DFT results

B2 ruthenium monoaluminide, neutral V<sub>Ru</sub> defect, Al-rich case, periodic cell with 32 atoms
functional: PET-OMAD-S (machine-learned potential)
formation energy: 0.08 eV

MgZn<sub>3</sub>Si<sub>4</sub>O<sub>12</sub> (C2)
functional: MACE-MPA-0 (machine-learned potential)
volume: 11.6 Å³ per atom

GeSn<sub>2</sub>N<sub>4</sub> (Pm)
functional: DFT (PBEsol)
electron effective mass: 0.14 electron masses

hafnium silicon selenide(100) surface (P4/nmm), 7.1 Å thick film
functional: DFT (r2SCAN)
ionization energy: 5.03 eV